{"compound": "COH/Mo(111)", "method": "rev-vdW-DF2", "shortest bond from adsorbate C to surface Mo [Å]": 2.10, "shortest bond from adsorbate O to surface Mo [Å]": 2.33, "C-O bond length within the adsorbate [Å]": 1.43, "O-H bond length within the adsorbate [Å]": 0.99}